Within PET-MAD-S 1.6 (machine-learned potential), Cd3MgZn4S5Se3 [#8] is found to have an energy of formation of -1.0 eV per atom. A (010) film of Fe2Co (about 8 Å thick ({110} on the underlying cubic axes), with Al for the outermost Fe) was studied in GGA-PBE, where its density of states within about 0.2 eV of the Fermi level equals 0.705 states/eV per atom, its spin polarisation near the Fermi level equals -34.30 % and its largest spin moment on one atom equals 2.455 μB. A (10-10) slab of Hf3CN2 [#164] (5.6 Å film) was studied in GGA-PBEsol, where its work function equals 4.1 eV. A (10-10) slab of NiAs-type chromium monoantimonide (13.9 Å film) was studied in r²SCAN (remark: doubtful: it includes the strain energy of another functional's geometry), where its surface energy equals 1.0 J/m².